Calculated properties

Formula  Symmetry  System  Method  Remark  Result
a-SiOCN containing 11 at.% H (Si40O40N18C10H14 cell)  -  reaction Si-O + HBr → Si-Br + H-O of one molecule with one Si-O bond, one typical bond, r = 1.62 Å, θ(Si–O–Si) = 120°, nearest neighbors of attacked Si: 3 O and 1 N, of leaving O: 2 Si  transition-state theory on r2SCAN+rVV10  not checked against measurements; the glass is a bond-switching model; may be several orders of magnitude too high; the highest of 2 saddles; the attacked bond doesn't fully break; the search may have missed a lower form; no tunnelling or back reaction  log10 of the rate constant in s⁻¹ from the pre-reaction complex at 25 °C -37.2; log₁₀ k_eff (effective rate per bond in s⁻¹, equilibrium with 1 bar gas, 25 °C) -37.5
α-cristobalite SiO2(101) with 4.9 single silanols per nm²  -  band of the Mo-N stretch of N bonded to C and Mo (mixed with the C-N stretch of N bonded to C and Mo; rock of CH3 bonded to C; one mode per cell) at the reacting site after the step O-H* + Mo(NtBu)2(NMe2)2 → O-Mo(NtBu)2(NMe2)* + HNMe2, 1.6 nm² cell  PBEsol  such values missed their lab check in r2SCAN+rVV10; the product may have lower forms  harmonic frequency ω 1095 cm-1
(100)-oriented orthorhombic Hf0.5Zr0.5O2 on amorphous SiO2  -  O atom (bonded to 3 Si at 1.75 to 1.87 Å; 1.7 Å from the defect's centre; 4.4 Å into the amorphous SiO2 from the interface) at an O vacancy (charge +2; 5.7 Å into the amorphous SiO2 from the interface) in a stack  r2SCAN ΔSCF on HSE06 geometries  atoms' shifts narrowly missed their lab check; one small model of the interface; the alloy is an ordered stand-in; includes a wider rearrangement of the stack  O 1s BE shift vs. the same atom without the defect 2.70 eV
HNMe2 adsorbed on chlorinated α-Al2O3(0001), with 5.1 terminal Cl and 5.1 bridging OH per nm²  -  molecular adsorbate, areal density 0.73 nm⁻²  r2SCAN+rVV10  distant slab atoms move, so it may depend on the cell's size; at best metastable, as a reacted form is lower in r2SCAN+rVV10  surface deformation energy 1.40 eV; E(adsorbate in adsorbed geometry) − E(relaxed free adsorbate) 0.10 eV; E_int between the deformed adsorbate and surface -2.60 eV; nonlocal dispersion contribution to the adsorption energy -0.39 eV
a single Ni adatom at a B step (with a triangular microfacet) of Pd(111)  -  -  PBEsol  -  E_step − E_terrace (adatom at the lower step edge) -0.829 eV
additional N atom in a-Ru70Ta30  -  not ZPE-corrected, mean across cells  r2SCAN  not checked against measurements; the glass itself settled at a site, which makes this unsure; a most stable site has a host atom moved to another place, and a lower one may have been missed; a learned potential made the glass  solution energy Es per dissolved atom at the energetically preferred site, from N2 gas -1.14 eV
Ni(tmeda)Cl2* + AlI3* → Ni(tmeda)Cl* + AlClI3* on Al-terminated Ni2Al3(10-11)  -  tmeda: tetramethylethylenediamine  r2SCAN+rVV10//rev-vdW-DF2  the same calculation in rev-vdW-DF2 missed its lab check; further bonds break past the saddle  activation energy Ea (reference: reactants adsorbed separately) 0.39 eV
N(CH3)4⁺-assisted Ge–Si cleavage by aqueous OH⁻ in the Ge(SiH3)3-SiH3 model of SiGe  -  3 additional explicit water molecules, 1 M preassociated etchant, direct pathway without adduct formation  r2SCAN-D4/SMD//B3LYP-D4  this method missed its lab check; ωB97M-V's barriers for Ge and SiGe are far above those from measured etch rates  overall free-energy barrier ΔG‡ (25 °C, largest climb from the reactants or any earlier minimum) 119.9 kJ/mol; log10(k_Eyring/s⁻¹) per bond at 25 °C with 1 mol/L pre-associated etchant -8.2
wurtzite GaN  -  complex of F substituting for N and Ge substituting for Ga, total magnetic moment 1 μB for q = +2 and 0 μB for q = +1  HISS  one charge is never the lowest (negative U); the pair isn't bound at some charges; this method missed its lab check  double donor level (1+/2+) above Ev 1.87 eV; double donor level (1+/2+) below Ec 2.19 eV
gas-phase reaction Si(OCH3)3(OH) + H2O → Si(OCH3)2(OH)2 + CH3OH  -  -  transition-state theory with Eckart tunneling on ωB97M-V//ωB97X-D3(BJ)  this method missed its lab check on rates  base-10 logarithm of the limiting high-pressure rate constant k∞ in cm³ molecule⁻¹ s⁻¹ at 100 °C -26.7; base-10 logarithm of the limiting high-pressure rate constant k∞ in cm³ molecule⁻¹ s⁻¹ at 200 °C -24.2; base-10 logarithm of the limiting high-pressure rate constant k∞ in cm³ molecule⁻¹ s⁻¹ at 300 °C -22.5; base-10 logarithm of the limiting high-pressure rate constant k∞ in cm³ molecule⁻¹ s⁻¹ at 400 °C -21.3
interstitial oxygen in amorphous InGaZnO4  -  avg. over sites  HISS  a learned potential made the glass; not checked against measurements; it may sooner change its charge at some sites; a lower hop is often missed  lowest single-hop barrier (charge -2, the spare oxide ion moves on) 1.05 eV
monoclinic HfO2  -  complex of Zr substituting for Hf and a N interstitial, charge +2, spin 1/2, about C1 symmetry, nucleus: O with 1 N at 1.35 Å and 3 Hf at 2.21 to 2.43 Å, 1.35 Å from the atom with the most spin  r2SCAN on HSE06 geometries  -  oxygen-17 quadrupole coupling constant (QCC) -11.4 MHz; local spin population from Voronoi analysis 0.139 electrons
CH3O adsorbed on Rh(111) precovered with 1.3 hfac per nm²  -  1.57 nm² cell, hfac: hexafluoroacetylacetonate  r2SCAN+rVV10//rev-vdW-DF2  the same calculation in rev-vdW-DF2 missed its lab check on clean surfaces; the slab's lower magnetic state isn't used; the clean surface's cell may differ in width  ΔE_ads relative to the clean surface (positive = weaker adsorption) -0.15 eV
amorphous GeS2  -  reaction Ge-S + H2S → Ge-SH + H-S of one molecule with one Ge-S bond, at one 2.26 Å bond picked as typical, with the attacked Ge bonded to 4 S, and the leaving S to 2 Ge at an angle of 82° to the bond  rev-vdW-DF2 on r2SCAN+rVV10 geometries  the same calculation in r2SCAN+rVV10 missed its lab check on reaction energies; a learned potential made the glass  overall reaction energy from the free gas molecule and guest-free glass to the product (negative if downhill) 0.15 eV
Ru(acac)2(CO)2* → Ru(acac)(CO)2* + acac* on Ru(0001) with 5.7 NH nm⁻² preadsorbed  -  1.59 nm² cell, acac: acetylacetonate  harmonic transition-state theory on RPBE//rev-vdW-DF2  DFT didn't follow the whole path; may be too fast, as any rise to the separated fragments isn't counted; the reactant is unbound in this method, so this means little  log10 of the forward rate coefficient in s⁻¹ at 200 °C 6.4; log10 of the forward rate coefficient in s⁻¹ at 300 °C 7.7; log10 of the forward rate coefficient in s⁻¹ at 400 °C 8.6
gaseous BH(OiPr)  -  name: hydrido(isopropoxo)boron  G0W0@ωB97X-D3(BJ)//ωB97X-D3(BJ)  not checked against measurements  ionization energy of occupied level 1, counted from the highest, degenerate levels grouped 7.9 eV; ionization energy of occupied level 2, counted from the highest, degenerate levels grouped 11.9 eV; ionization energy of occupied level 3, counted from the highest, degenerate levels grouped 12.3 eV; ionization energy of occupied level 4, counted from the highest, degenerate levels grouped 13.4 eV; ionization energy of occupied level 5, counted from the highest, degenerate levels grouped 13.5 eV; ionization energy of occupied level 6, counted from the highest, degenerate levels grouped 13.8 eV
gaseous ReH4  -  name: rhenium tetrahydride  binary-encounter-Bethe (BEB) theory on G0W0 levels//ωB97X-D3(BJ)  not checked against measurements  σ_max (total electron-impact ionization) 8.66 Å²; incident electron energy at maximum ionization cross section 62 eV
cubic CdTe  -  Pb substituting for Cd, total magnetic moment 1 μB for q = +1 and 0 μB for q = 0  HSE06  -  donor level (0/1+) above Ev 0.45 eV; donor level (0/1+) below Ec 1.06 eV
reaction of water with Si(SiH3)3-Cl (a cluster model for silicon previously etched with a halogen) that breaks the Si-Cl bond in aqueous solution  -  no extra explicit H2O, [etchant] = 1 M, direct route, no adduct  ωB97M-V/C-PCM//B3LYP-D4  this method missed its lab check; the change with temperature is unreliable  log10(k_Eyring/s⁻¹) per bond at 80 °C in pure water -3.4; log10(k_Eyring/s⁻¹) per bond at 160 °C in pure water -1.2
germanium dangling bond back-bonded to three germanium atoms near the interface of GeO2 with Ge(001)  -  1.5 Å into the Ge from interface 2, total charge 0, reaction: Ge• + H2O → Ge-OH + H  r2SCAN+rVV10  one path at one site in one model; the end is hardly a minimum; not checked against measurements  total-energy change from initial to final state 1.61 eV
aqueous cleavage of the Si-O bond of Si(OH)3-OAs(OH)2 (a cluster model of arsenic-doped oxide) by water (helped by NH3)  -  1 M etchant, 3 more waters treated explicitly, associative channel  B3LYP-D4/C-PCM  this method missed its lab check  rise in G at 25 °C evaluated between the same two points as the ωB97M-V barrier 56.1 kJ/mol
Mg/Sn co-substituted wurtzite AlN with cation-site fractions of 25% Mg and 25% Sn  -  zero stress, single Al24Mg12Sn12N48 SQS, lowest-energy unconstrained switching path found, 48 f.u. reversed  r2SCAN  not checked against measurements  energy barrier for polarization reversal 78.8 meV per formula unit
zinc-blende GaSb  -  Te substituting for Sb, most stable configuration of each charge state  DD-r2SCAN  not checked against measurements  relaxation volume ΔV_rel of the +1 charge state, Fermi energy at the valence band edge 6.3 Å^3; relaxation volume (charge state +1, electron reservoir at the CBM) 29.6 Å^3; ∂E^f/∂ε_biax, (001) plane, tensile ε > 0, q = +1, EF = VBM -25 meV/%; dE^f/dε under [110] uniaxial tension, charge state +1, EF = EV -12 meV/%
(OH + H)/Ge(100)-(2×1) (one pair on each dimer, every OH on the same side of the row)  -  etch step (*Ge)2(*GeH)Ge(OH) + HF(g) + H2O(g) → (*Ge)2GeF(OH) + *GeH2 + H2O(g) (HF breaking the Ge-Ge dimer bond, with H2O as the proton's relay), reacting Ge with initial Ge–O 1.80 Å and Ge–Ge 2.44, 2.45, 2.51 Å, 2.51 Å bond cleaved, 1.28 nm² supercell  r2SCAN+rVV10  its k-points omit Γ, so the gap may be too wide  energy of the highest occupied state of the initial slab, referenced to vacuum -5.08 eV; vacuum-aligned LUMO level of the starting slab -3.68 eV; vacuum-referenced energy of the slab's highest occupied state after reaction and desorption of any volatile product -5.13 eV
ordered Hf0.5Zr0.5O2  Pc, No. 7  complex of Ta substituting for Hf and Y substituting for Zr, polar orthorhombic phase, Hf and Zr in alternate (001) planes, charge -1, spin 1/2, about C1 symmetry, nucleus: O with 1 Ta at 2.09 Å, 2 Zr at 2.13 to 2.25 Å and 1 Hf at 2.28 Å, 2.09 Å from the atom with the most spin  r2SCAN on HSE06 geometries  in a test radical the isotropic part was over 25% off the all-electron value  ¹⁷O A_iso -0.34 MHz; anisotropic ¹⁷O hyperfine coupling constant b (A∥ = a + 2b) -2.39 MHz
Al2SiO5 glass  -  reaction Al-O + H2 → Al-H + H-O of one molecule with one Al-O bond, one scissile bond of 1.92 Å selected for a low-lying transition state, with 5 O around the target Al and 3 Al around the leaving O, whose other bonds are at 124° and 127° to it  PBE0-D3(BJ) on r2SCAN+rVV10 geometries  not checked against measurements; a learned potential made the glass; the search is unsure in glasses with a metal  energy of the molecular precursor state relative to the gas-phase molecule plus the empty glass -0.22 eV
reaction Hf(HN(CH3)2)(N(CH3)2)CpN* → Hf(N(CH3)2)CpN* + HN(CH3)2* on Hf/N-terminated HfN(100)  -  -  RPBE//rev-vdW-DF2  this method puts whole depositions too far uphill  reaction energy for separately adsorbed reactants and products -0.67 eV
C1 W2  P-31m, No. 162  Au dissolved, rich limits from the elemental reference phases or the onset of spontaneous vacancy formation, neglecting secondary compound phases  r2SCAN  not checked against measurements  equilibrium interstitial diffusion activation energy Q in the W-rich limit, measured from its lowest-energy site 4.85 eV; equilibrium interstitial diffusion activation energy Q in the C-rich limit, measured from its lowest-energy site 4.90 eV
additional C atom in a-Ti35Al15N50  -  one cell, migration-limiting saddle on the easiest endless route, neighbours N 1.90 Å, Ti 1.94 Å, Ti 2.15 Å, Ti 2.19 Å, zero-point energy not included  PBEsol on rescaled r2SCAN geometries  not checked against measurements; for H in metallic glasses such barriers are mostly above the measured ones; a learned potential made the glass  permeation barrier per C atom with respect to diamond 2.57 eV
Zn2SnO4 (P4122) with Cl on 6.25% of the O sites (3.1×10²¹ cm⁻³)  -  periodic array of neutral dopants, site beside 3 Zn and 1 Sn, at the undoped r2SCAN lattice, no spin-orbit coupling  r2SCAN  the same calculation in HSE06 missed its lab check  Moss–Burstein shift from rigid-band filling of the pure host to the same electron concentration 1.912 eV; optical mass m_opt of the unperturbed host bands filled to the same electron concentration 0.591 m_e; unscreened plasmon energy of the undoped host at matched electron density in the rigid-band approximation (RBA) 2.68 eV
Ge vacancy with added H near the interface of pseudomorphic Si0.5Ge0.5 on Si(001)  -  at a depth of 3.5 Å in the Si0.5Ge0.5 from interface 1  r2SCAN  one site in one model; not checked against measurements  energy required to remove the H atom to a free neutral atom at fixed defect charge -1 2.82 eV; energy required to remove the H atom to a free neutral atom at fixed defect charge -2 2.60 eV; energy released on binding a free H atom with the Fermi level in the middle of the Si0.5Ge0.5 band gap 2.81 eV; energy released on binding a free H atom with the Fermi level at the bottom of the Si0.5Ge0.5 conduction band 2.61 eV
surface reaction C2H4* → CH2CH* + H* on aluminum-terminated D023-ZrAl3(110)  -  -  rev-vdW-DF2  not checked against measurements  reaction energy for separately adsorbed reactants and products 0.28 eV